1. (1 0 0)-oriented Ag2GeTe2S surface (Cmc21, No. 36), Te termination above Ag: r²SCAN+rVV10 outer atoms move out from slab middle (Te) 0.06 Å
2. GeAsTe3 (P-31m), (10-13) surface, ending in Te over Te, half a plane of Ge, Te, As, Te and Te: r²SCAN+rVV10 theoretical gap at face 0.42 eV
3. (1 1 0)-oriented Cs2Al2As2O7 surface (Imm2, No. 44), half a layer of CsO2 termination above As, from the bulk band edges: hybrid DFT (HSE06) ionization energy 6.19 eV
4. Ba3In2P4 (C2/c), P on In's site: r²SCAN+rVV10 with HSE06 band edges transition level above valence band (+2/0) 0.53 eV, transition level below conduction band (+2/0) 1.29 eV, transition level above valence band (0/-2) 1.37 eV, transition level below conduction band (0/-2) 0.45 eV
5. (10-10)-oriented KLaFe(CN)6 surface (P-31c, No. 163), 2 N termination above KLaN2, from the bulk band edges: hybrid DFT (HSE06) ionization energy 6.44 eV
6. InGaZnO4 (P2/m, No. 10), Li-vacancy pair (Li_Zn–Vac_Ga), long-range-ordered alloy: hybrid DFT (HSE06) (remark: Li_Zn–v_Ga(-3) can rearrange into a lower defect; Li_Zn–v_Ga can rearrange into a lower defect; v_Ga(-2) can rearrange into a lower defect; v_Ga can rearrange into a lower defect) binding energy (positive if they attract) (Li_Zn(-1) + v_Ga(-2) → Li_Zn–v_Ga(-3)) -0.34 eV
7. Zn4V2O9 (P21, No. 4), Al dopant on a Zn site (Al_Zn), 2a site at (0.28, 0.7, 0.39): r²SCAN with HSE06 band edges (remark: further charges may be stable) emission width at 300 K (hole capture at charge 0) 0.61 eV
8. ErSCl (Pmmn, No. 59): hybrid DFT (HSE06) (remark: 4f levels left out) theoretical layer band gap 4.05 eV
9. (1 1 0)-oriented MgHgSi2As4 surface (I-4, No. 82), As termination above MgSi, from the bulk band edges: DFT (r2SCAN) ionization energy 5.13 eV
10. orthorhombic Mo2NiB2, B diffusion via vacancies, path: the easiest that leads in all three directions: r²SCAN on a learned potential's paths migration barrier in all three directions 5.70 eV
11. AgGeSbO5 (C2/c, No. 15), Al dopant on a Ge site (Al_Ge): r²SCAN with HSE06 band edges (remark: further charges may be stable) unpaired electrons (charge 0) 1, unpaired electrons (charge -1) 0.00
12. (1 1 0)-oriented Sr6Al7O16 surface (I-43d, No. 220), half a layer of O termination above Sr, AlO, SrO (out of SrO2) and O: DFT (r2SCAN) work function 2.66 eV
13. Al5As3S3 (Pmm2, No. 25), As self-interstitial (As_i): r²SCAN with HSE06 band edges unpaired electrons (charge +2) 1, unpaired electrons (charge +1) 0.00, unpaired electrons (charge 0) 1, unpaired electrons (charge -1) 0.00
14. monoclinic Ga2O3, Be-vacancy pair (Be_Ga–Vac_Ga): hybrid DFT (HSE06) (remark: Be_Ga–v_Ga(-4) may not be converged; Be_Ga–v_Ga can rearrange into a lower defect; shallow levels aren't counted) lowest stable charge -4 e
15. Ce3In (Pm-3m, No. 221), neutral Ce vacancy defect (Vac_Ce), under cerium-rich conditions: DFT (r2SCAN) unrelaxed formation energy 1.80 eV, change of net moment -2.5 μB
16. Mn3Fe4V6O24 (P-1), (01-1) surface, ending in O over half a plane of Mn2O2 and VO2: r²SCAN+U moment within spheres of topmost atoms (Mn) 4.04 μB, moment within spheres of topmost atoms (Fe) 3.75 μB